Computed values

* Mg3HgSe3S [R3m]: r²SCAN+rVV10 shear modulus 16 GPa, Young's modulus 45 GPa
* Pb15Zr16PoO48 [P1]: DFT-r2SCAN shear modulus 53 GPa, Young's modulus 133 GPa
* SrO [P-3m1]: DFT-r2SCAN shear modulus 52 GPa, Young's modulus 132 GPa [experiment: SrO (cubic, Fm-3m): Young's modulus = 143 GPa (polycrystal, 293 K); SrO (rocksalt, Fm-3m): shear modulus = 59 GPa]
* Tb2MgNi2 [P4/mbm]: DFT-r2SCAN shear modulus 28 GPa, Young's modulus 75 GPa
* BaBi4Ti4O15 [P1]: DFT-r2SCAN shear modulus 44 GPa, Young's modulus 115 GPa
* LiSiO(OH)3 [Pc]: r²SCAN+D4 shear modulus 29 GPa, Young's modulus 73 GPa
* ZnBe2Te3 [P61]: r²SCAN+rVV10 shear modulus 35 GPa, Young's modulus 88 GPa
* CuNiW4O11Te2 [I-4m2]: DFT-r2SCAN shear modulus 68 GPa, Young's modulus 175 GPa
* MgRu3Os3Al2Si7 [P-1]: r²SCAN+rVV10 shear modulus 127 GPa, Young's modulus 317 GPa
* ZrMo2C2 [R-3m]: DFT-r2SCAN shear modulus 127 GPa, Young's modulus 328 GPa
* Cs2Al4Sb3Te2I [P-4m2]: r²SCAN+rVV10 shear modulus 20 GPa, Young's modulus 50 GPa
* Ca3TeSe2 [P-3m1]: r²SCAN+rVV10 shear modulus 33 GPa, Young's modulus 82 GPa
* TaO2F [P3121]: DFT-r2SCAN shear modulus 76 GPa, Young's modulus 190 GPa
* Cr4SeS3 [I4/mmm]: r²SCAN+rVV10 shear modulus 52 GPa, Young's modulus 132 GPa
* LaI2Cl [I4/m]: DFT-r2SCAN shear modulus 11 GPa, Young's modulus 29 GPa
* Nd2Ir2O7 [Imm2]: DFT-r2SCAN shear modulus 68 GPa, Young's modulus 181 GPa
* Cd2TiTe4 [I-4]: r²SCAN+rVV10 shear modulus 11 GPa, Young's modulus 29 GPa
* AcHfN2 [R-3m]: DFT-r2SCAN shear modulus 117 GPa, Young's modulus 289 GPa
* Pb4MgSe5 [C2/m]: r²SCAN+rVV10 shear modulus 29 GPa, Young's modulus 74 GPa
* FeIrAl2 [Fm-3m]: DFT-r2SCAN shear modulus 108 GPa, Young's modulus 272 GPa
* Mn13Pt6Sb13 [R3]: DFT-r2SCAN shear modulus 25 GPa, Young's modulus 68 GPa
* GaAlSb2 [R3m]: r²SCAN+rVV10 shear modulus 33 GPa, Young's modulus 84 GPa
* LuAcS3 [Pnma]: r²SCAN+rVV10 shear modulus 36 GPa, Young's modulus 93 GPa
* MgGeTa2Mo2O12 [Cmmm]: r²SCAN+rVV10 shear modulus 96 GPa, Young's modulus 253 GPa
* AgTaO3 [R-3c]: r²SCAN+rVV10 shear modulus 79 GPa, Young's modulus 210 GPa
* Na6Li6MgO7 [R-3]: r²SCAN+rVV10 shear modulus 13 GPa, Young's modulus 36 GPa
* BaGe6N8 [Imm2]: DFT-r2SCAN shear modulus 78 GPa, Young's modulus 196 GPa
* CsLa8Zn4Si3AsO9 [P21/m]: DFT-r2SCAN shear modulus 44 GPa, Young's modulus 111 GPa
* La7YBi7IO32 [P1]: DFT-r2SCAN shear modulus 43 GPa, Young's modulus 116 GPa
* BaScS2 [R-3m]: DFT-r2SCAN shear modulus 43 GPa, Young's modulus 107 GPa
* Co24Al5 [I-43m]: DFT-r2SCAN shear modulus 56 GPa, Young's modulus 153 GPa
* MgAl6SiP8 [Pm]: DFT-r2SCAN shear modulus 46 GPa, Young's modulus 118 GPa